First-principles data

r2SCAN+rVV10 gives SrCaTi2O6 [Cmcm, No. 63] a net magnetic moment of 0.00 μB per atom.
an independent-particle absorption spectrum (r2SCAN+rVV10, shifted to HSE06's gap) predicts that lithium tetrachlorogallate [I-4, No. 82] (gap: HSE06, wavelength: 589, thickness: 500) has a computed height of the onset of absorption above the band gap of 0.02 eV, a refractive index at 589 nm of 1.69 and a birefringence at 589 nm of 0.002.
r2SCAN, of the electrons alone, at long wavelengths predicts that BaAu2GeS4 [I222] has a birefringence of 0.250 and a refractive index of 2.502.
r2SCAN meta-GGA gives Li3BaHg2 [P6/mmm, No. 191] a least plasma energy over polarisations of 4.02 eV, a share of sunlight that a flat surface absorbs of 25 %, a plasmonic quality −ε1/ε2 at 555 nm of 1.72, a reflectance at 555 nm of 76 %, a transmittance of daylight through a film 10 nm thick of 47 % and a contrast of the reflectance between polarisations at 555 nm of 17 points.
r2SCAN+rVV10 predicts that TlNdS2 [Fd-3m, No. 227] has a lowest optical vibration of 37 cm⁻¹, a lowest polar vibration of 37 cm⁻¹ and a width of negative permittivity between 30 and 330 cm⁻¹ of 111 cm⁻¹.
r2SCAN meta-GGA gives Sc2B2S [R-3m] a density of 3.70 g/cm³, an energy above competing phases of 70 meV/atom and a states at Fermi level of 0.28 per eV per atom.
DFT (PBE) gives LiZr2In3 [P4/mmm, No. 123] a density of 7.06 g/cm³, an energy above competing phases of -3 meV/atom, a cohesive energy of 3.81 eV/atom and a states at Fermi level of 0.51 per eV per atom.
r2SCAN+rVV10 predicts that LaBiO2Te [P4/nmm, No. 129] (remark: without LO-TO splitting) has a highest zone-center phonon frequency of 504 cm⁻¹.
DFT (PBEsol) predicts that CsAlGeS4 [I222, No. 23] has a volume of 30.4 Å³ per atom.
r2SCAN meta-GGA predicts that Na2ZrTeO6 [P21/c, No. 14] has a density of 5.04 g/cm³, an energy above competing phases of -33 meV/atom and a cohesive energy of 4.96 eV/atom.
r2SCAN with independent particles and HSE06's gap, where absorption reaches 1 per μm predicts that NbSbO4 [Pna21, No. 33] (remark: by direct transitions alone, 0.10 eV above the indirect gap) has a photon energy at which absorption reaches 1 per μm of 3.82 eV.
r2SCAN meta-GGA predicts that Li2SrPb [Fm-3m, No. 225] has a volume of 23.8 Å³ per atom.
r2SCAN+D4 predicts that Cd3Te3O8Cl2 [P21212] has a lowest optical vibration at Γ of 54 cm⁻¹, a highest vibration at Γ, with the longitudinal shift of 729 cm⁻¹ and a least principal static permittivity of 11.16.
r2SCAN+rVV10 gives RbAlSiTe4 [I222, No. 23] a formation energy of -0.60 eV per atom.
r2SCAN, of the electrons alone, at long wavelengths gives Ac2MgO4 [I4/mmm, No. 139] a refractive index of 2.065 and a birefringence of 0.046.
r2SCAN meta-GGA predicts that YbAlSi [I41md, No. 109] has a density of 6.13 g/cm³, an energy above competing phases of 11 meV/atom, a cohesive energy of 3.97 eV/atom and a states at Fermi level of 0.70 per eV per atom.
r2SCAN, of the electrons alone, at long wavelengths gives Li4Sr3Si2N6 [C2/m] a refractive index of 2.166 and a birefringence of 0.099.
r2SCAN meta-GGA gives TcAlGe [C2/m, No. 12] a net magnetic moment of 0.00 μB per atom.
r2SCAN meta-GGA gives Pt2PdSi [I4/mcm, No. 140] a volume of 14.7 Å³ per atom.
DFT (PBEsol) predicts that Li3Pt3H2 [Cmmm, No. 65] has a volume of 10.4 Å³ per atom.
r2SCAN with independent particles and HSE06's gap gives Pt3V2Se8 [Pbam, No. 55] a limiting solar efficiency of a film 100 nm thick of 22.5 %.
DFT (PBEsol) predicts that Ba2Ag3Ge5 [P-4m2, No. 115] (compare: unasked) has a volume in PBEsol of 22.28 Å³ per atom and a formation energy in PBEsol of -0.369 eV per atom.
r2SCAN meta-GGA gives LiAl3CO3 [Cmc21, No. 36] a hole mass in the heaviest direction of 8.04 mₑ, a holes' distance to the next band at their edge of 0.86 eV, an electrons' least distance to the next band, among the states near their edge of 1.48 eV and a holes' least distance to the next band, among the states near their edge of 0.27 eV.
In the lab, YVO4 (I41/amd) shows a refractive index of 1.97 (at 800 nm) and a size of the birefringence of 0.2268 (single crystal, at 589 nm, positive uniaxial). r2SCAN, of the electrons alone, at long wavelengths gives zircon-type yttrium orthovanadate a refractive index of 1.990 and a birefringence of 0.189.
r2SCAN with spin-orbit coupling gives IrSbSe [Pmn21, No. 31] a spin splitting at the conduction edge in r2SCAN of 0.000 meV, a spin splitting at the valence edge in r2SCAN of 88 meV, a Rashba coefficient of the conduction edge in r2SCAN of 0.05 eV Å and a valley splitting of the valence edge in r2SCAN of 0.000 meV.
r2SCAN meta-GGA gives Ca2Ni2GaC [Immm] a net magnetic moment of 0.00 μB per atom.
r2SCAN meta-GGA predicts that NaSr3SbO6 [R-3c, No. 167] (remark: without LO-TO splitting) has a highest zone-center phonon frequency of 644 cm⁻¹.
r2SCAN meta-GGA gives Zr2Tc [I4/mmm] a formation energy of -0.29 eV per atom.
r2SCAN, from the optical spectrum gives CaPb2AuO6 [Cmmm, No. 65] a plasma energy of the free electrons of 2.29 eV.
r2SCAN meta-GGA gives zinc indium telluride [I-42m, No. 121] a net magnetic moment of 0.00 μB per atom.
r2SCAN, of the electrons alone gives NbVO5 [Pmn21] a birefringence of 0.219 and a refractive index of 2.258.
r2SCAN meta-GGA predicts that Cs2Cd6As5 [Imm2, No. 44] has a volume of 29.4 Å³ per atom.